isolated slab with 8 metal-atom layers built from bulk ferroelectric Pca21 HfO2 in the (011) orientation, polar axis along c, 4 H2O adsorbed on each surface and 1 H⁺ transferred from the positive to the negative surface per 37 Å² cell by r2SCAN+rVV10 (remark: not checked against measurements) -> percent change in the distance between cation planes 7 and 8 with respect to the bulk (counting from the positively polarized surface) -4.1 %
substrate-free Hf0.5Zr0.5O2 film 8 cation layers thick, cut parallel to the (112) plane of the tetragonal P42/nmc crystal, hkl for a 3.6 × 3.6 × 5.2 Å cell, Hf/Zr planes alternating, 1 × (O → 2 F) per face per 37 Å² by r2SCAN+rVV10 (remark: not checked against measurements; it may have no barrier to the lower form; only metastable) -> interlayer relaxation between cation layers 7 and 8 relative to the bulk (numbered from the surface with the higher vacuum level) -10.2 %